Calculated properties

Compound, Symmetry, System, Method, Remark, Result
bare amorphous InGaZnO4, -, "etch step CHF3(g) → CHF2 (on 1 O) + F (on 1 Ga) (CHF3 breaking its C-F bond), 1.16 nm² cell", transition-state theory on HSE06-D3(BJ)//r2SCAN+rVV10, not checked against measurements; a lower path may exist; one patch of a glass that a learned potential made, "log10 r (r in s⁻¹ per free site) from the gas phase at 1 Torr, 25 °C -24.6; log10 r (r in s⁻¹ per free site) from the gas phase at 1 Torr, 250 °C -13.0; log10 r (r in s⁻¹ per free site) from the gas phase at 1 Torr, 600 °C -6.6; log10 of the unimolecular rate constant in s⁻¹ at 25 °C, adsorbed state to transition state -23.4; log10 of the unimolecular rate constant in s⁻¹ at 250 °C, adsorbed state to transition state -7.8; log10 of the unimolecular rate constant in s⁻¹ at 600 °C, adsorbed state to transition state 0.6"
O_Cu defect 4.1 Å below the Cu(111) surface, -, relaxed O position: off-site, rev-vdW-DF2, -, height of the oxygen atom over the uppermost atoms of the pristine surface -4.75 Å; off-centre displacement of the oxygen atom 0.92 Å; distance from the oxygen atom to its nearest copper neighbor 2.01 Å; net Bader charge of O -0.97 e; max. host atom displacement 0.06 Å
gaseous BeF⁺, -, "singlet, cation of: beryllium monofluoride", ωB97X-D3(BJ), -, vibrational zero-point energy 0.088 eV; harmonic vibrational frequency 1418 cm⁻¹
amorphous In2O3, -, "O atom (bonded to 4 In at 2.04 to 2.48 Å), quenched, defect-free, sample ID 2", r2SCAN, such values missed their lab check; a learned potential made the glass, ¹⁷O quadrupolar coupling constant C_Q 3.73 MHz; quadrupolar asymmetry 0.60
bcc-W(110)/C40-NbSi2(0001) heterointerface, -, "stack order bottom → top, 11:4 coincidence-lattice match, strained by at most 2.1%, twist angle 11° between consecutive crystals' close-packed rows", PBEsol, the same calculation in r2SCAN missed its lab check; an idealized interface, W_ad of the W/NbSi2 interface with W below 4.71 J m⁻²
amorphous InGaZnO_x (In/Ga/Zn molar ratio 4/2/3), -, "Zn atom (bonded to 5 O; 3.45 Å from the defect) at an O vacancy holding one H (charge +1; as H on metal; the missing O was bonded to 2 In and 1 Ga; nearest metals Ga at 1.7 Å, In at 2.2 Å, In at 2.3 Å, Zn at 2.7 Å and Zn at 3.5 Å)", r2SCAN, "not checked against measurements; a learned potential made the glass; without the cell's charged background, about 0.2 eV higher per unit of positive charge; with the core hole its sign may differ", initial-state Zn 1s core-level shift (CLS) from the mean Zn binding energy in the defect-free film 0.04 eV; defect-induced initial-state shift in the Zn 1s binding energy of the same atom 0.12 eV
"hydroxylated monoclinic HfO2(001) with 7.6 μ-OH per nm², after adsorbing 5.7 HCl/nm²", -, 1.05 nm^2 surface supercell, r2SCAN+rVV10, "a rebuilt layer, which a real surface needn't reach", "pre-modification mean Bader charge of surface O that becomes bonded to 1 added H -1.28 e; avg. Bader partial charge, surface O carrying 1 added H, after modification -1.28 e; average initial length of the O–Hf back bonds left unbroken by the modification, for surface O atoms that bond to 1 added H 2.014 Å; mean O–Hf back-bond length after modification, intact back bonds of surface O bonded to 1 added H 2.117 Å"
beta-silicon nitride, -, interstitial Cr (Cr_i), DD-RSH-CAM, a lower state may be missing; less sure for a partly filled d or f shell; this method missed its lab check, ε(+2/+1) − E_v 2.62 eV; E_c − ε(+2/+1) 4.26 eV; ε(+1/−1) − E_v 6.02 eV; E_c − ε(+1/−1) 0.86 eV
N_Si at a Si dangling-bond site backed by three Si atoms near the Si(001)/HfO2 interface, -, "interface 2 (lower Si(001) face in contact with HfO2), 0.7 Å into the Si", HSE06, one site in one model; its depth differs with its charge, "total spin moment in charge state -2 0.00 μB; nearest-neighbour distance of the N atom (N–Si), q = -2 1.775 Å; net atomic charge on the N atom from IAO population analysis, charge state -2 -1.05 e"
Mg-Zr co-doped wurtzite AlN with 25% Mg and 25% Zr on the cation sites, -, "relaxed lattice parameters and positions (zero stress), one Al24Mg12Zr12N48 SQS, no configurational averaging", r2SCAN+rVV10, the same calculation in HSE06 missed its lab check, calculated energy gap (counting any defect levels) 2.1 eV
C, Fd-3m, "Ge on C's site next to interstitial H, in its lowest form at each charge", DD-r2SCAN, -, "lowest diagonal component of the elastic dipole tensor in its principal axes, for charge state +1 and a Fermi level at the valence band edge (positive if it swells the crystal) 36.5 eV; middle of the three eigenvalues of the elastic dipole P, charge state q = +1, Fermi level pinned at the VBM, P > 0 for expansion 37.1 eV; largest principal value of the elastic dipole tensor in charge state +1 with the Fermi level at the VBM (positive for lattice expansion) 58.2 eV"
α-cristobalite SiO2(101) with 4.9 single silanols per nm², -, "reaction O-AlMe(OiPr)* + H2O + H2O → O-Al(OH)(OiPr)* + CH4 + H2O (co-reactant's ligand exchange; following O-H* + AlMe2(OiPr) → O-AlMe(OiPr)* + CH4; the grafted Al is bonded to one O and one OH of the surface), 1.63 nm² cell", RPBE//r2SCAN+rVV10, r2SCAN+rVV10 missed its lab check on barriers, transition-state energy relative to the adsorbed state 1.17 eV; transition-state energy relative to the separated reactants 0.19 eV; barrier for the back reaction of the adsorbed products 1.75 eV